Calculated properties

MoCrW2O12 (space group Imm2) was studied in PET-OMat-S (machine-learned potential) (remark: doubtful: the cell and its end members may not have kept one structure), where its ΔE_mix vs. Imma WMoO6 and Imma WCrO6 equals 4.557 meV/atom.
V_Sb^{0} in a sheet of BiSbTe3 (20-atom simulation cell) was studied in PBE (remark: doubtful), where its vacuum work function equals 4.36 eV.
A neutral Mg-on-Zn antisite (site 5 of 5) in MgZn5O6 (space group Cm) (24-atom cell) was studied in PBE, where its average outward displacement of the defect's nearest neighbors equals -0.019 Å and its maximum change in position of a host atom equals 0.029 Å.
Within EAM (force field), Al4Mg (space group P-1) (remark: doubtful; without LO-TO splitting) is found to have a highest optical phonon frequency at Γ of 323 1/cm.
Within LDA, a Ni2CoSi6(100) slab (space group Immm) (3.8 Å thick layer) is found to have a surface energy of 1.80 J m-2.
an IrRuGe2(010) slab (space group Pmn21) (11.8 Å thick layer) was studied in PBEsol, where its surface energy equals 2.43 J m-2.
Within HSE06@PBE, antifluorite potassium oxide (space group Fm-3m) is found to have a calculated largest E_g near the Fermi energy of 3.324 eV and a calculated energy gap between occupied and unoccupied states of 3.324 eV.
Within vdW-DF-C09, O substituting for N (site 4 of 4) in WMoN2 (space group P3m1) (1 in 16) is found to have a DOS near E_F (about ±0.4 eV) of 0.406 states/eV per atom.